The vacancy-Li pair (Va(Zn)–Li(Zn)) in zincite (ZnO) (charge -1, spin 1, about C1 symmetry, nucleus: Zn with 4 O at 1.94 to 2.00 Å, 5.33 Å from the atom with the most spin) was studied in PBEsol on HSE06 geometries (remark: the isotropic part lacks core polarization), where its ⁶⁷Zn Fermi contact parameter a equals -6.94 MHz and its b(⁶⁷Zn) (hyperfine convention A∥ = a + 2b) equals -0.84 MHz.